Simulation summary

Within r2SCAN meta-GGA, the (11-20) surface of Pb3Sn2STe4 in R3m (6.7 Å film) is found to have a conduction band minimum below the vacuum level of 3.97 eV.

Within r2SCAN meta-GGA, the (11$\bar{2}$0) surface of HgGa$_{4}$As$_{4}$S in R3m (t$_{film}$ = 4.0 Å) (remark: doubtful: the cells may differ in a second way, such as a distortion that only some of them made, so their differences needn't come from the stated change) is found to have a conduction band minimum below the vacuum level of 3.77 eV.